Simulation summary

[rev-vdW-DF2] TaNbCN in P3m1, trigonal: DOS near EF (about ±0.4 eV) = 0.377 states/eV per atom
[N12] ordered Ga0.5Al0.5Sb in C222, orthorhombic: heat of formation = 0.0 eV atom⁻¹
[MS-B86bl] In2SbTe in P4/mmm, tetragonal (remark: doubtful: it includes the strain energy of another functional's geometry): heat of formation = -0.2 eV atom⁻¹
[r2SCAN] Y3In4 in R-3, rhombohedral, neutral vacant In site (8-fold site), simulation box of 28 atoms: mean radial displacement of the defect's first coordination shell (positive outward) = -0.097 Å, largest atomic shift in the host crystal = 0.131 Å
[PBEsol] carbon in Fd-3m, cubic, substitutional Se impurity, 1/54 substitution (remark: doubtful): reflectance R at λ = 589 nm = 4.589 %, refractive index at 589 nm = 1.356, k (589 nm) = 0.366, refractive index at 193 nm = 3.003, k (193 nm) = 0.532
[MACE-MPA-0 (machine-learned potential)] AlHfNbO6 in P42nm, (100) surface, 9.3 Å film: surface energy σ = 1.0 J m-2
[r²SCAN+D3(BJ)+SOC] TiSn2S2Se4 in Cm, monoclinic, P on the Se site (site 1 of 4), 1/12 substitution (remark: doubtful: it includes the strain energy of another functional's geometry): ΔE_sub = 1.9 eV
[PBEsol] FeCo2(110) surface in C2/m, monoclinic, 10.2 Å slab (remark: doubtful): spin polarization near the Fermi level = -62.46 %